{"compound": "gaseous CoCl2", "system": "name: cobalt dichloride", "method": "binary-encounter-Bethe (BEB) theory on G0W0 levels//ωB97X-D3(BJ)", "remark": "not checked against measurements", "rate coefficient for ionization by electron impact (Maxwell–Boltzmann distribution, k_BT_e = 2 eV) [m³/s]": 1.6e-16, "rate coefficient for ionization by electron impact (Maxwell–Boltzmann distribution, k_BT_e = 3 eV) [m³/s]": 1.6e-15, "rate coefficient for ionization by electron impact (Maxwell–Boltzmann distribution, k_BT_e = 5 eV) [m³/s]": 1.2e-14, "rate coefficient for ionization by electron impact (Maxwell–Boltzmann distribution, k_BT_e = 10 eV) [m³/s]": 6.6e-14}
{"compound": "gaseous Ta(NMe2)5", "system": "name: pentakis(dimethylamido)tantalum (PDMAT)", "method": "binary-encounter-Bethe (BEB) theory on G0W0 levels//ωB97X-D3(BJ)", "remark": "not checked against measurements", "rate coefficient for ionization by electron impact (Maxwell–Boltzmann distribution, k_BT_e = 2 eV) [m³/s]": 2.5e-15, "rate coefficient for ionization by electron impact (Maxwell–Boltzmann distribution, k_BT_e = 3 eV) [m³/s]": 1.5e-14, "rate coefficient for ionization by electron impact (Maxwell–Boltzmann distribution, k_BT_e = 5 eV) [m³/s]": 8.1e-14, "rate coefficient for ionization by electron impact (Maxwell–Boltzmann distribution, k_BT_e = 10 eV) [m³/s]": 3.8e-13}
{"compound": "gaseous Fe(OAc)2", "system": "name: bis(acetato)iron", "method": "binary-encounter-Bethe (BEB) theory on G0W0 levels//ωB97X-D3(BJ)", "remark": "not checked against measurements", "rate coefficient for ionization by electron impact (Maxwell–Boltzmann distribution, k_BT_e = 2 eV) [m³/s]": 2.5e-16, "rate coefficient for ionization by electron impact (Maxwell–Boltzmann distribution, k_BT_e = 3 eV) [m³/s]": 2.4e-15, "rate coefficient for ionization by electron impact (Maxwell–Boltzmann distribution, k_BT_e = 5 eV) [m³/s]": 1.8e-14, "rate coefficient for ionization by electron impact (Maxwell–Boltzmann distribution, k_BT_e = 10 eV) [m³/s]": 1.1e-13}
{"compound": "gaseous ZnMe(NEtMe)", "system": "name: (ethylmethylamido)(methyl)zinc", "method": "binary-encounter-Bethe (BEB) theory on G0W0 levels//ωB97X-D3(BJ)", "remark": "not checked against measurements", "rate coefficient for ionization by electron impact (Maxwell–Boltzmann distribution, k_BT_e = 2 eV) [m³/s]": 6.4e-16, "rate coefficient for ionization by electron impact (Maxwell–Boltzmann distribution, k_BT_e = 3 eV) [m³/s]": 4.2e-15, "rate coefficient for ionization by electron impact (Maxwell–Boltzmann distribution, k_BT_e = 5 eV) [m³/s]": 2.4e-14, "rate coefficient for ionization by electron impact (Maxwell–Boltzmann distribution, k_BT_e = 10 eV) [m³/s]": 1.2e-13}
{"compound": "gaseous CrI3", "system": "name: chromium triiodide", "method": "binary-encounter-Bethe (BEB) theory on G0W0 levels//ωB97X-D3(BJ)", "remark": "not checked against measurements", "rate coefficient for ionization by electron impact (Maxwell–Boltzmann distribution, k_BT_e = 2 eV) [m³/s]": 1e-15, "rate coefficient for ionization by electron impact (Maxwell–Boltzmann distribution, k_BT_e = 3 eV) [m³/s]": 7.4e-15, "rate coefficient for ionization by electron impact (Maxwell–Boltzmann distribution, k_BT_e = 5 eV) [m³/s]": 4.1e-14, "rate coefficient for ionization by electron impact (Maxwell–Boltzmann distribution, k_BT_e = 10 eV) [m³/s]": 1.8e-13}
{"compound": "gaseous LaCp2", "system": "name: bis(cyclopentadienyl)lanthanum", "method": "binary-encounter-Bethe (BEB) theory on G0W0 levels//ωB97X-D3(BJ)", "remark": "not checked against measurements", "rate coefficient for ionization by electron impact (Maxwell–Boltzmann distribution, k_BT_e = 2 eV) [m³/s]": 6.2e-15, "rate coefficient for ionization by electron impact (Maxwell–Boltzmann distribution, k_BT_e = 3 eV) [m³/s]": 2.3e-14, "rate coefficient for ionization by electron impact (Maxwell–Boltzmann distribution, k_BT_e = 5 eV) [m³/s]": 8.3e-14, "rate coefficient for ionization by electron impact (Maxwell–Boltzmann distribution, k_BT_e = 10 eV) [m³/s]": 3e-13}
{"compound": "gaseous TiCl3(OCH2CF3)", "system": "name: trichloro(2,2,2-trifluoroethoxo)titanium", "method": "binary-encounter-Bethe (BEB) theory on G0W0 levels//ωB97X-D3(BJ)", "remark": "not checked against measurements", "rate coefficient for ionization by electron impact (Maxwell–Boltzmann distribution, k_BT_e = 2 eV) [m³/s]": 2.5e-16, "rate coefficient for ionization by electron impact (Maxwell–Boltzmann distribution, k_BT_e = 3 eV) [m³/s]": 2.8e-15, "rate coefficient for ionization by electron impact (Maxwell–Boltzmann distribution, k_BT_e = 5 eV) [m³/s]": 2.2e-14, "rate coefficient for ionization by electron impact (Maxwell–Boltzmann distribution, k_BT_e = 10 eV) [m³/s]": 1.3e-13}
{"compound": "gaseous BeI2", "system": "name: beryllium diiodide", "method": "binary-encounter-Bethe (BEB) theory on G0W0 levels//ωB97X-D3(BJ)", "remark": "not checked against measurements", "rate coefficient for ionization by electron impact (Maxwell–Boltzmann distribution, k_BT_e = 2 eV) [m³/s]": 5.8e-16, "rate coefficient for ionization by electron impact (Maxwell–Boltzmann distribution, k_BT_e = 3 eV) [m³/s]": 4.5e-15, "rate coefficient for ionization by electron impact (Maxwell–Boltzmann distribution, k_BT_e = 5 eV) [m³/s]": 2.6e-14, "rate coefficient for ionization by electron impact (Maxwell–Boltzmann distribution, k_BT_e = 10 eV) [m³/s]": 1.1e-13}
{"compound": "gaseous SrI2", "system": "name: strontium diiodide", "method": "binary-encounter-Bethe (BEB) theory on G0W0 levels//ωB97X-D3(BJ)", "remark": "not checked against measurements", "rate coefficient for ionization by electron impact (Maxwell–Boltzmann distribution, k_BT_e = 2 eV) [m³/s]": 1.4e-15, "rate coefficient for ionization by electron impact (Maxwell–Boltzmann distribution, k_BT_e = 3 eV) [m³/s]": 9.1e-15, "rate coefficient for ionization by electron impact (Maxwell–Boltzmann distribution, k_BT_e = 5 eV) [m³/s]": 4.4e-14, "rate coefficient for ionization by electron impact (Maxwell–Boltzmann distribution, k_BT_e = 10 eV) [m³/s]": 1.7e-13}
{"compound": "gaseous BCl2(O2CH)", "system": "name: dichloro(formato)borane", "method": "binary-encounter-Bethe (BEB) theory on G0W0 levels//ωB97X-D3(BJ)", "remark": "not checked against measurements", "rate coefficient for ionization by electron impact (Maxwell–Boltzmann distribution, k_BT_e = 2 eV) [m³/s]": 1.3e-16, "rate coefficient for ionization by electron impact (Maxwell–Boltzmann distribution, k_BT_e = 3 eV) [m³/s]": 1.5e-15, "rate coefficient for ionization by electron impact (Maxwell–Boltzmann distribution, k_BT_e = 5 eV) [m³/s]": 1.2e-14, "rate coefficient for ionization by electron impact (Maxwell–Boltzmann distribution, k_BT_e = 10 eV) [m³/s]": 7.6e-14}
{"compound": "gaseous Ti(NMe2)", "system": "name: (dimethylamido)titanium", "method": "binary-encounter-Bethe (BEB) theory on G0W0 levels//ωB97X-D3(BJ)", "remark": "not checked against measurements; a ground state's spin is unsure", "rate coefficient for ionization by electron impact (Maxwell–Boltzmann distribution, k_BT_e = 2 eV) [m³/s]": 2.1e-15, "rate coefficient for ionization by electron impact (Maxwell–Boltzmann distribution, k_BT_e = 3 eV) [m³/s]": 9.1e-15, "rate coefficient for ionization by electron impact (Maxwell–Boltzmann distribution, k_BT_e = 5 eV) [m³/s]": 3.6e-14, "rate coefficient for ionization by electron impact (Maxwell–Boltzmann distribution, k_BT_e = 10 eV) [m³/s]": 1.3e-13}
{"compound": "gaseous AlH(OtBu)", "system": "name: (tert-butoxo)hydridoaluminium", "method": "binary-encounter-Bethe (BEB) theory on G0W0 levels//ωB97X-D3(BJ)", "remark": "not checked against measurements", "rate coefficient for ionization by electron impact (Maxwell–Boltzmann distribution, k_BT_e = 2 eV) [m³/s]": 6e-16, "rate coefficient for ionization by electron impact (Maxwell–Boltzmann distribution, k_BT_e = 3 eV) [m³/s]": 4.1e-15, "rate coefficient for ionization by electron impact (Maxwell–Boltzmann distribution, k_BT_e = 5 eV) [m³/s]": 2.5e-14, "rate coefficient for ionization by electron impact (Maxwell–Boltzmann distribution, k_BT_e = 10 eV) [m³/s]": 1.2e-13}